Simulation summary

Crystal	Space group	Method	Static dielectric constant
Mg2KBO3Cl2	No. 155	DFT (PBEsol)	4.6